DFT results

Cs2UW3O12 (#10) / r²SCAN+U / magnetic moment 0.06 μB per atom